First-principles data

With SOGGA, we obtain for tetragonal CaMgPd$_{6}$ in P4/mmm a calculated VBM–CBM gap of 0.00 eV.